First-principles data

transition-state theory on optB88-vdW//r²SCAN+rVV10 run on amorphous Al2O3 with 7.2 OH per nm², full inhibitor layer of 1,3-dimethylimidazol-2-ylidene (bound by IMe → IMe*), 1.11 nm² cell, 0.9 molecules per nm² (remark: r2SCAN+rVV10 missed its lab check on layers' densities and losses; one more molecule would fit; one patch of a glass that a learned potential made; the slab has a lower form) finished: log10(k_des/s⁻¹) for molecular desorption at 150 °C = -3.9, log10(k_des/s⁻¹) for molecular desorption at 250 °C = 0.3, log10(k_des/s⁻¹) for molecular desorption at 350 °C = 3.1, log10(k_des/s⁻¹) for molecular desorption at 450 °C = 5.2
RPBE-D3//r²SCAN+rVV10 run on SiMe3(NHSiMe3) adsorbed on dried amorphous SiO2, with strained, exposed Si and 1.4 free OH per nm², 0.69 intact molecules per nm² (remark: the same calculation in r2SCAN+rVV10 missed its lab check; one small patch, and a learned potential made the glass; the surface is metastable, as it has a lower form) finished: adsorption energy, defined as E(adsorbate/surface) − E(surface) − E(free adsorbate) = -1.62 eV
HSE06-D3//r²SCAN+rVV10 run on trisilylamine adsorbed on fluorinated β-Ga2O3(010), with 2.9 terminal F and 8.7 bridging F per nm², coverage 0.73 per nm², reacted: split into Si3NH8F (with F from the surface, on Ga) and H (on Ga), 1 Si-H bond opened (remark: not checked against measurements; the surface is metastable, as it has a lower form; other products may be lower) finished: reactive adsorption energy from the gas (negative if exothermic) = -1.89 eV
HSE06 run on zinc-blende SiC, substitutional Ca on the Si site, charge state +1, 3 unpaired electrons (remark: from a small supercell, whose images affect the defect strongly) finished: on-site spring constant k_min of calcium in the most compliant direction = 11.4 eV/Å², middle eigenvalue of the on-site force-constant matrix of Ca = 11.5 eV/Å², Ca self-force constant along the stiffest principal axis = 11.5 eV/Å²
transition-state theory on ωB97M(2)//PBE0-D3(BJ) run on gas-phase reaction Zr(OtBu)4 + H2S → Zr(OtBu)3(SH) + tBuOH (remark: not checked against measurements; the saddle lies below the separated products; the barrier from the reactants' complex may be much higher) finished: log10(k′/s⁻¹), with k′ the pseudo-first-order rate constant at 100 Pa co-reactant and 200 °C = -1.2, log10(k′/s⁻¹), with k′ the pseudo-first-order rate constant at 100 Pa co-reactant and 300 °C = -1.0, log10(k′/s⁻¹), with k′ the pseudo-first-order rate constant at 100 Pa co-reactant and 400 °C = -0.8
HSE06 run on ZnO, substitutional As on the O site, charge state -1 finished: d(As–Zn) for the 3 closest Zn atoms = 2.27 Å, As–Zn stretching force constant for the 3 nearest Zn neighbors = 10.2 eV/Å², As–Zn distance (4th nearest Zn atom) = 2.29 Å, As–Zn stretching force constant for the 4th nearest Zn atom = 9.0 eV/Å²
HSE06 run on Sm-doped polar orthorhombic HfO₂ (Pca2₁) with Sm on 18.8% of cation sites and charge-compensating vacancies on 4.69% of O sites, 0 GPa, Hf₂₆Sm₆O₆₁ quasirandom supercell, single configuration (remark: not checked against measurements; the polar phase is strongly distorted) finished: polycrystalline bulk modulus in the Hill approximation = 200 GPa, Hill average of the shear modulus, μH = 89 GPa
ωB97X-D3(BJ) run on gaseous GeH(OH)3⁻, doublet, anion of: trihydroxygermane (remark: the ion is at best metastable) finished: maximum O-Ge-O angle = 108 degrees
DD-PBE0 run on O-site vacancy in amorphous quaternary In–Ga–Zn–O, In:Ga:Zn = 1:1:2, model 7 (162 atoms/cell) (remark: a learned potential made the glass; not checked against measurements) finished: (+2/0) charge transition level below the conduction band minimum, between the most stable site of each charge state = 0.31 eV
r²SCAN+rVV10 run on OH- and H-passivated Si(100)-2×1 (one of each per dimer, OH lining one side of the row and H the other), Hf atom (bonded to 4 F, and to 2 O of the surface) of intact adsorbed HfF4, surface concentration Γ = 0.85 nm⁻² finished: shortest Hf–F bond = 1.90 Å, d_max(Hf–F) = 1.96 Å, shortest Hf–O bond length to the surface = 2.34 Å, Hf-O bond length to surface (max) = 2.36 Å, height above the topmost non-hydrogen atom of the adsorbate-free surface = 1.1 Å
r2SCAN run on glassy InGaZnO₄, In atom (with a share of the trapped electrons; neighbours O at 2.19, 2.45 and 2.45 Å; nearest metal Ga at 2.81 Å; 2.55 Å from the defect) at an O vacancy holding one H (charge -1; as H on metal; the missing O was bonded to 1 Ga and 2 Zn; nearest metals Ga at 1.8 Å, Zn at 2.1 Å, In at 2.5 Å, Zn at 3.0 Å and Zn at 3.4 Å) (remark: not checked against measurements; a learned potential made the glass; metals trap two of the electrons, and in HSE06 such forms are almost never as stable as charge +1; includes a lasting rearrangement of the glass; without the cell's charged background, about 0.2 eV higher per unit of positive charge; with the core hole its sign may differ) finished: initial-state In 1s core-level binding energy shift relative to the In average in the defect-free film = 0.85 eV, defect-induced initial-state shift in the In 1s binding energy of the same atom = 0.38 eV
r²SCAN+rVV10 run on (100) 180° domain wall in orthorhombic Pca21 ZrO₂, with the tetragonal pattern reversed and the polar layers in register, strained across the polar axis by 0% along a and -3% along b (remark: not checked against measurements) finished: calculated E_gap (of a single domain, on the supercell's k-mesh) = 4.33 eV, calculated E_gap (with the walls, on the supercell's k-mesh) = 4.17 eV, VBM position relative to the single-domain VBM = 0.11 eV, conduction-band edge shift relative to a single domain = -0.04 eV
r²SCAN ΔSCF on r²SCAN+rVV10 geometries run on clean C54 TiSi₂(001) surface, surface Ti atom (bonded to H and 8 Si, and to P of the adsorbate; level with the adsorbate-free surface's top heavy atom) beside reacted PH3 (split into PH2 (on Si and Ti) and H (on Si and Ti)), surface concentration Γ = 0.64 nm⁻² (remark: its lab check passed, but had no case like this; the thin slab distorts; the surface is metastable, as it has a lower form; other products may be lower) finished: ΔEB(Ti 2p3/2) relative to the substrate line = 0.50 eV, Ti 2p3/2 CLS in the initial-state approximation, relative to the substrate peak = 0.81 eV, final-state component of the Ti 2p3/2 CLS (referenced to the substrate line) = -0.31 eV
ωB97M-V/SMD//B3LYP-D4 run on the aqueous cleavage of the Si-H bond of Si(SiH3)(SnH3)(OH)-H (a cluster model of SiGeSn) by HF, 3 further explicit waters, etchant at 1 mol/L, associative path (remark: this method missed its lab check; the change with temperature is unreliable) finished: Δ‡G at 80 °C (greatest increase from the reactants or any preceding local minimum) = 77.3 kJ/mol, log10 k (Eyring, per bond, k in s⁻¹, 80 °C, 1 M etchant) = 1.4
r²SCAN+rVV10 run on HfO₂:Mg (3.12 cat%) in the monoclinic P21/c phase with compensating V_O on 1.56% of sites, lattice-matched to the polar phase's (001) plane under -1% biaxial strain, own minimum-energy orientation, cation disorder from a single Hf₃₁MgO₆₃ SQS finished: lattice angle β = 98.4 degrees, crystal volume per cation-sublattice site = 33.58 Å^3, mean biaxial stress (tension positive) = -5.4 GPa
LAK run on O-vacancy defect in a sandwich of Pt(111), amorphous HfO₂ and Pt(111), 4-fold Hf-coordinated site in a-HfO₂, 5.2 Å from the electrode's outermost plane at interface 2, 9.9×10¹³ cm⁻² (remark: one site in one model; a lone defect's would differ; run without spin; not checked against measurements) finished: defect formation energy, EF set by the metal electrode, μ from the total energy of the O₂ molecule = 1.65 eV, reaction energy for O scavenging from this site by the electrode, interstitial incorporation in its interior (negative = exothermic) = 2.62 eV, energy to move O from this site to the nearer interface (negative if favorable) = 0.19 eV
r²SCAN + T-matrix and Boltzmann transport run on zinc-blende BN, O in an interstitial position, charge state +1, 1 unpaired electron, free-carrier scattering neglected, defect concentration 1 × 10²⁰ cm⁻³, T = 300 K, RTA (remark: this method missed its lab check on dopants that give free carriers; the defect's scattering is probably a little low; leaves out scattering by the defect's spin or reorientation) finished: cut-off frequency below which phonon modes account for 50% of the lattice heat conduction = 6.7 THz, phonon mean free path (MFP) at which cumulative κ reaches 50% of the total = 440 nm
rev-vdW-DF2 run on CH₃NC(CH₃)(O)NCH₂ adsorbed on the Co(0001) surface finished: nearest-neighbour C_ads–Co_surf distance = 2.08 Å, nearest-neighbour H_ads–Co_surf distance = 1.83 Å, nearest-neighbour N_ads–Co_surf distance = 1.96 Å, nearest-neighbour O_ads–Co_surf distance = 1.89 Å, internal C-H bond length of the adsorbate = 1.14 Å, maximum C–N bond distance in the adsorbate = 1.55 Å
PBEsol on r²SCAN geometries run on interstitially incorporated Ru in amorphous HfAl₂O₅, charge state +1, EF at midgap, averaged over the lowest-energy site of each cell (remark: not checked against measurements; a learned potential made the glass; the glass settled further in some cells) finished: formation energy with μ_Ru = E(bulk Ru) = 3.51 eV, solution energy with a gas-phase Ru atom as reference = -4.25 eV
harmonic transition-state theory on rev-vdW-DF2 run on the reaction CH3CH2CH2CH* → CH3CH2CH2C* + H* on Al/Ni-terminated NiAl(110) (remark: this method missed its lab check on barriers) finished: log10 of the rate constant of the forward reaction in s⁻¹ at 200 °C = 10.8, log10 of the rate constant of the forward reaction in s⁻¹ at 300 °C = 11.3, log10 of the rate constant of the forward reaction in s⁻¹ at 400 °C = 11.7, log10(k_rev/s⁻¹) at 300 °C, per site at unit coverages = 7.5
transition-state theory on r²SCAN+rVV10 run on amorphous Si₃N₄ with surface densities of 4.3 NH₂ and 4.3 NH per nm², bis(ethylcyclopentadienyl)ruthenium adsorbed on a full inhibitor layer of benzoic acid (bound by PhCOOH + NH2* → C7H5O2* + NH3; 4.3 per nm²), less one molecule per cell,, simulation cell cross-section 1.16 nm² (remark: not checked against measurements; one patch of a glass that a learned potential made; the slab has a lower form; with estimated vibrations) finished: activation energy for molecular desorption from the Arrhenius equation at 250 °C = 0.73 eV, log10 of the frequency factor for molecular desorption in s⁻¹ at 250 °C = 18.2, log10(k_des/s⁻¹) for molecular desorption at 150 °C = 9.5, log10(k_des/s⁻¹) for molecular desorption at 250 °C = 11.2, log10(k_des/s⁻¹) for molecular desorption at 350 °C = 12.3
r2SCAN run on O interstitial in amorphous Ga-Zn-O (Ga:Zn = 2:1), site with a peroxide configuration at q = 0, O–Ga and O–Zn bonds of 1.89 and 2.22 Å on one O and 1.86 and 2.05 Å on the other, respectively (remark: a learned potential made the glass; not checked against measurements, and a related check on crystals missed; the RPA puts such levels lower in energy; one site in one model) finished: (0/2−) thermodynamic transition level below the conduction band edge = 1.45 eV
PBEsol run on single adatom of Mo at a step of type A (square microfacet) on Ir(111) (remark: the same calculation in r2SCAN+rVV10 missed its lab check on barriers) finished: hopping activation energy on the upper side of the step, on the terrace = 0.604 eV, hop barrier for an adatom attached at the step's foot, moving along the step = 1.248 eV, E_hop for descent over the step (from the upper edge) = 1.072 eV, Ehrlich-Schwoebel (ES) barrier, hopping mechanism, as descent saddle minus terrace saddle = 0.320 eV, downhill exchange barrier at the step, from the upper edge = 0.669 eV, step-edge (Ehrlich–Schwoebel) barrier for interlayer exchange, descent saddle minus terrace saddle = -0.083 eV
optB88-vdW//rev-vdW-DF2 run on dissociation of adsorbed CH₂N into adsorbed HCN and H on the Co/Si-terminated CoSi(100) surface (remark: the same calculation in rev-vdW-DF2 missed its lab check) finished: Ea from the adsorbed reactant = 1.01 eV